First-principles data

Cd2HgZnS3Se (Pm) by DFT-PBEsol -> bulk elastic modulus 61 GPa
Pb2SnS2Te (P-3m1) by SCAN -> volume 28.2 Å^3/atom